{"formula": "6H hexagonal perovskite Ba3SrTa2O9", "case": "under 9 GPa", "xc": "DFT-PBEsol", "theoretical E_gap [eV]": 4.00}